Computed values

formula	space group	theory	result
AgCuHgSiS4	I-4	r²SCAN	linear pressure coefficient of Eg 41.5 meV/GPa; calculated change in band gap per unit volumetric strain -2.97 eV; calculated volume deformation potential of the minimum direct band gap -2.97 eV; bulk modulus −V(∂P/∂V) 71.7 GPa
SrAu2As4	Fddd	r2SCAN+rVV10	DOS(EF) (with SOC) 0.014 per eV per atom